[EAM (force field)] WPd₃ in Pmmn, No. 59: bulk modulus = 180 GPa
[PET-OMat-S (machine-learned potential)] ZrNbCAs in P-3m1, No. 164: bulk modulus = 179 GPa